Simulation summary

We ran GGA-PBE on Cr3Si-type Mo₃Pt (-1% equibiaxial strain in (111)) (remark: doubtful: the average over energy may be far from the value at the Fermi level itself, and can even change the other way) and found that its near-Fermi-level density of states (DOS, window half-width ≈ 0.2 eV) is 1.043 states/eV per atom.